According to HSE06 on r2SCAN geometries, a Zn atom (bonded to 5 O; 2.40 Å from the defect) at interstitial H (charge +1; as a hydroxyl; nearest metals Zn at 2.4 Å, Ga at 2.6 Å, Ga at 2.6 Å, In at 3.1 Å and Zn at 3.2 Å) in amorphous InGaZnO₄ with a low mass density of 5.53 g cm⁻³ (remark: such values missed their lab check; a learned potential made the glass) has a C_Q(⁶⁷Zn) of -19.6 MHz.